HSE06 predicts that AgSeO3 in P21/m (+3% biaxial strain in the (001) plane) has a calculated band gap of 2.3 eV.

BLYP predicts that V₄S₃O₃ in C2 has a calculated band gap of 0.0 eV.

HSE06 gives Ca4TaNbN6 in C2 a calculated band gap of 2.2 eV.

HSE06 gives Hf4N3O in Cmmm a calculated band gap of 0.0 eV.

LDA gives MoPdGe in P6̄2m (on the lattice of TiPdGe) a calculated band gap of 0.0 eV.

PBEsol predicts that Sr₃W₂O₉ in R3̄m (on the lattice of Ba3W2O9) has a calculated band gap of 2.4 eV.

HSE06 gives CaGeF₆ in Fm3̄m a calculated band gap of 8.8 eV.

HSE06 predicts that ordered Mg₀.₂₅Zn₀.₇₅S₀.₅Se₀.₅ in R3m has a calculated band gap of 0.5 eV.

evGW0@r²SCAN predicts that ordered Mg₀.₂₅Cd₀.₂₅Zn₀.₅Se in P4̄2m has a calculated band gap of 2.8 eV.

LDA gives NbTaAl in Imma a calculated band gap of 0.0 eV.

r²SCAN predicts that Si₅CGe₄ in R3m (-3% uniaxial strain along [0001]) has a calculated band gap of 0.0 eV.

PBEsol0 predicts that Cu₂CdSiSe₂Te₂ in C2 has a calculated band gap of 2.0 eV.